DFT results

formula & symmetry & case & functional & computed band-gap energy [eV] \\
\hline
Fe8S4TeSe3 & I4mm & ε_[100] = +3.6%, uniaxial & vdW-DF-cx & 0.0 \\
Hf2NbMn3 & R-3m & - & HSE03 & 0.0 \\
CsInS2 & R-3m & in the CsScS2 lattice & WC & 2.0 \\
Pb5CdSeTe5 & P3m1 & -0.8% biaxial strain in the (0001) plane & HSE03 & 0.9 \\
HgZn3S4 & P-43m & P-42m order & r2SCAN & 1.7 \\
MgZnS2 & R3m & - & evGW@r²SCAN & 4.5 \\
Ti4IrRh3As4 & P-43m & in the Hf4IrRh3As4 lattice & r2SCAN & 1.0 \\
HfWS2Se2 & P-3m1 & - & HSE06 & 0.0 \\